DFT results

- MgZn2S3 in P31m, Cl substituting for S (next to 4 Zn), 1 in 18: DFT (r2SCAN) (remark: doubtful) net spin moment of the cell 0.498 μB, largest spin moment on one atom 0.029 μB
- CsBH4 in F-43m, (001) surface, 14.4 Å film: DFT (LDA) surface energy 0.15 J/m2
- orthorhombic HfTi2Se in Cmcm, (0 1 0) surface plane, 14.6 Å slab: rev-vdW-DF2 work function 3.81 eV
- Ta2GaC MAX phase in P63/mmc, Zn_Ta center, 1 of 16 replaced: MACE-MPA-0 (machine-learned potential) substitution energy 2.48 eV